{"compound": "YPt3P", "space_group": "Pm", "system": "As substituting for P, 1 in 6", "method": "r2SCAN+rVV10+SOC", "density of states within about 0.4 eV of the Fermi energy [states/eV per atom]": 0.455}
{"compound": "Ru2Y2BSi2", "space_group": "No. 12", "system": "Ga-for-B substitution, 1 in 4", "method": "HSE06", "density of states within about 0.4 eV of the Fermi energy [states/eV per atom]": 0.316}
{"compound": "ordered Mg0.75Zn0.25Pt", "space_group": "No. 12", "system": "In-for-Mg substitution (next to 8 Pt and 4 Zn), 1 in 12", "method": "BEEF-vdW", "remark": "doubtful", "density of states within about 0.4 eV of the Fermi energy [states/eV per atom]": 0.247}
{"compound": "CuCoTi2", "space_group": "No. 225", "method": "HSE06", "density of states within about 0.4 eV of the Fermi energy [states/eV per atom]": 0.639}
{"compound": "L21 AlCu2Ti", "system": "Cr-for-Ti substitution, 1 in 8", "method": "HSE06", "density of states within about 0.4 eV of the Fermi energy [states/eV per atom]": 0.276, "electron spin polarization in an energy window around E_F [%]": 12.59, "total magnetic moment per cell [μ_B]": 3.818, "largest local magnetic moment (spin contribution) [μ_B]": 3.886}
{"compound": "Ta2MoSi2C5", "space_group": "P3m1", "system": "Nb substituting for Ta (site 1 of 2), 25% Nb", "method": "HSE06", "density of states within about 0.4 eV of the Fermi energy [states/eV per atom]": 0.328}
{"compound": "Pd4Lu3", "space_group": "No. 148", "system": "Cu-for-Pd substitution (site 2 of 3), 1 in 16", "method": "rev-vdW-DF2", "density of states within about 0.4 eV of the Fermi energy [states/eV per atom]": 0.498}
{"compound": "211 MAX phase AlNb2C", "system": "Be-for-Al substitution, 1 in 8", "method": "r2SCAN+SOC", "density of states within about 0.4 eV of the Fermi energy [states/eV per atom]": 0.346}
{"compound": "BiPd12Y2Sb", "space_group": "No. 139", "method": "BEEF-vdW", "density of states within about 0.4 eV of the Fermi energy [states/eV per atom]": 0.467, "formation energy referenced to the P4/mmm phases of YPd6Sb and YPd6Bi [meV atom⁻¹]": 0.300}
{"compound": "Cu6Zn", "space_group": "R-3", "system": "Hg substituting for Zn, 1 in 4", "method": "r2SCAN+SOC", "density of states within about 0.4 eV of the Fermi energy [states/eV per atom]": 0.290}
{"compound": "YSi3", "space_group": "No. 139", "method": "OFR2", "density of states within about 0.4 eV of the Fermi energy [states/eV per atom]": 0.358}
{"compound": "Pt2Al", "space_group": "Fm-3m", "method": "HSE06", "density of states within about 0.4 eV of the Fermi energy [states/eV per atom]": 0.235}
{"compound": "Ca3W2N6", "space_group": "I4/mmm", "method": "PBEsol", "density of states within about 0.4 eV of the Fermi energy [states/eV per atom]": 0.094, "arithmetic mean of the Voigt and Reuss shear moduli [GPa]": 70.65, "Young's modulus (Voigt–Reuss–Hill average) [GPa]": 183.3, "c11 [GPa]": 272.8, "c12 [GPa]": 150.5, "c13 [GPa]": 82.15}
{"compound": "Pt3PdSr2Sb4", "space_group": "No. 115", "system": "neutral antisite Pd on the Sb sublattice (site 3 of 3), 30-atom cell", "method": "HSE06", "density of states within about 0.4 eV of the Fermi energy [states/eV per atom]": 0.376}
{"compound": "Ga2Co3Y", "space_group": "No. 191", "system": "La-for-Y substitution (6-fold site), 1 in 6", "method": "HSE12", "density of states within about 0.4 eV of the Fermi energy [states/eV per atom]": 0.299, "electron spin polarization in an energy window around E_F [%]": -8.58, "total magnetic moment per cell [μ_B]": 28.1, "largest local magnetic moment (spin contribution) [μ_B]": 2.024}
{"compound": "Hf3S2SeTe3", "space_group": "Cm", "method": "LDA", "density of states within about 0.4 eV of the Fermi energy [states/eV per atom]": 0.208}
{"compound": "In9Au17Pd", "space_group": "No. 107", "method": "BEEF-vdW", "density of states within about 0.4 eV of the Fermi energy [states/eV per atom]": 0.325}
{"compound": "PtTa", "space_group": "No. 129", "system": "neutral antisite Ta on the Pt sublattice, 32-atom cell", "method": "LDA", "density of states within about 0.4 eV of the Fermi energy [states/eV per atom]": 0.629}
{"compound": "IrCo7", "space_group": "Fm-3m", "system": "neutral Co vacancy (next to 10 Co and 2 Ir), 32-atom cell", "method": "PBEsol", "density of states within about 0.4 eV of the Fermi energy [states/eV per atom]": 1.327, "electron spin polarization in an energy window around E_F [%]": -39.93, "total magnetic moment per cell [μ_B]": 44.91, "largest local magnetic moment (spin contribution) [μ_B]": 1.929}
{"compound": "Ru2BaBP", "space_group": "No. 107", "system": "neutral antisite Ru on the P sublattice, 25-atom cell", "method": "PBEsol", "density of states within about 0.4 eV of the Fermi energy [states/eV per atom]": 0.581}
{"compound": "Ga2CuPt4La", "space_group": "No. 166", "system": "Si-for-Ga substitution, 1 in 8", "method": "r2SCAN+SOC", "density of states within about 0.4 eV of the Fermi energy [states/eV per atom]": 0.380}
{"compound": "Ti5TaC4Si2", "space_group": "No. 164", "system": "Hf-for-Ti substitution (site 1 of 3), 1 in 20", "method": "r2SCAN", "density of states within about 0.4 eV of the Fermi energy [states/eV per atom]": 0.310}
{"compound": "Cu2YMg2Ge2", "space_group": "No. 166", "system": "Si-for-Ge substitution, 1 in 14", "method": "HSE06", "density of states within about 0.4 eV of the Fermi energy [states/eV per atom]": 0.165}
{"compound": "MoTiS3Se", "space_group": "No. 160", "method": "TM", "density of states within about 0.4 eV of the Fermi energy [states/eV per atom]": 0.327}
{"compound": "ScCaSe2", "space_group": "No. 123", "method": "HSE06", "density of states within about 0.4 eV of the Fermi energy [states/eV per atom]": 0.348}
{"compound": "In3Pd2", "space_group": "No. 164", "system": "Ni-for-In substitution (6-fold site), 1 in 18", "method": "HSE06", "density of states within about 0.4 eV of the Fermi energy [states/eV per atom]": 0.302}
{"compound": "Hf5ZrGa2O2", "space_group": "Amm2", "method": "SOGGA", "density of states within about 0.4 eV of the Fermi energy [states/eV per atom]": 0.513, "formation energy referenced to the Cmcm phases of Zr3GaO and Hf3GaO [meV atom⁻¹]": 2.288}
{"compound": "ordered Hf0.5Zr0.5B2", "space_group": "No. 191", "system": "Ti-for-Zr substitution, 1 in 4", "method": "PBEsol", "density of states within about 0.4 eV of the Fermi energy [states/eV per atom]": 0.102}
{"compound": "TaRhCu4", "space_group": "F-43m", "system": "Pd substituting for Cu, 3.12% Pd", "method": "r2SCAN+SOC", "density of states within about 0.4 eV of the Fermi energy [states/eV per atom]": 0.397}
{"compound": "NiMn5S8", "space_group": "No. 119", "system": "Zn-for-Mn substitution (4-fold site), 1 in 10", "method": "r2SCAN", "density of states within about 0.4 eV of the Fermi energy [states/eV per atom]": 0.381, "electron spin polarization in an energy window around E_F [%]": 95.59, "total magnetic moment per cell [μ_B]": 23, "largest local magnetic moment (spin contribution) [μ_B]": 4.044}
{"compound": "ordered Hf1.875Ti0.125Ir", "space_group": "No. 166", "method": "LDA", "density of states within about 0.4 eV of the Fermi energy [states/eV per atom]": 0.922}
{"compound": "Nb2W2Se7Te", "space_group": "P1", "system": "I substituting for Se (site 3 of 7), 1 in 14", "method": "HSE06+D3(BJ)", "remark": "doubtful: the cells may differ in a second way, such as a distortion that only some of them made, so their differences needn't come from the stated change", "density of states within about 0.4 eV of the Fermi energy [states/eV per atom]": 0.266}